DFT results

## C15 CaIr2 in Fd-3m
r²SCAN results
mean density of states in a window of roughly ±0.4 eV centred on EF: 0.806 states/eV per atom

## trigonal TiWCu in #156, neutral tungsten-on-titanium antisite defect, 27 atoms per supercell
r²SCAN results
mean density of states in a window of roughly ±0.4 eV centred on EF: 0.903 states/eV per atom

## orthorhombic CoNi₂Si₆ in #71
rSCAN results
mean density of states in a window of roughly ±0.4 eV centred on EF: 0.156 states/eV per atom

## hexagonal ScCd₃ in #194, zirconium-for-scandium substitution, 1 out of 6
GGA-PBE results
mean density of states in a window of roughly ±0.4 eV centred on EF: 0.595 states/eV per atom

## monoclinic ordered Zr₀.₅Ti₀.₅PdSi₂ in #6
r²SCAN results
mean density of states in a window of roughly ±0.4 eV centred on EF: 0.334 states/eV per atom

## trigonal NbMoC₂ in #164
GGA-PBEsol results
mean density of states in a window of roughly ±0.4 eV centred on EF: 0.603 states/eV per atom

## pyrite-type cobalt ditelluride
GGA-PBE results
mean density of states in a window of roughly ±0.4 eV centred on EF: 0.727 states/eV per atom

## orthorhombic ordered Hf₀.₇₅Zr₀.₂₅ in #25
r²SCAN results
mean density of states in a window of roughly ±0.4 eV centred on EF: 0.821 states/eV per atom

## orthorhombic Ti₃MoSi₄ in #47, neutral titanium vacancy (site 3 of 3), biaxially strained by -1.5% in the (010) plane (ordered-cell indices), supercell of 32 atoms
optB86b-vdW results
mean density of states in a window of roughly ±0.4 eV centred on EF: 0.591 states/eV per atom

## orthorhombic ordered Hf₀.₅Ti₀.₅Si₂ in #38, neutral silicon vacancy (site 2 of 4), 30 atoms per supercell
GGA-PBE results
mean density of states in a window of roughly ±0.4 eV centred on EF: 0.285 states/eV per atom

## β-tin Si in I41/amd, (001) surface, 6.6 Å film
BLYP results
mean density of states in a window of roughly ±0.4 eV centred on EF: 0.407 states/eV per atom

## orthorhombic TiMoSi in #46
LDA results
mean density of states in a window of roughly ±0.4 eV centred on EF: 0.766 states/eV per atom

## LuNiZnIn in F-43m, Ga substituting for Zn, 1 in 8
GGA-PBE results
mean density of states in a window of roughly ±0.4 eV centred on EF: 0.405 states/eV per atom

## Hf6ZrN7 in C2/m, C substituting for N (site 2 of 4), 14.3% C
GGA-PBEsol results
mean density of states in a window of roughly ±0.4 eV centred on EF: 0.281 states/eV per atom

## CSi7 in P-4m2, N substituting for C, 1 in 4
GGA-PBEsol results
mean density of states in a window of roughly ±0.4 eV centred on EF: 0.125 states/eV per atom

## NbWSe3Te in P3m1, neutral O interstitial, 24-atom cell
PBE+D3(BJ) results
mean density of states in a window of roughly ±0.4 eV centred on EF: 0.275 states/eV per atom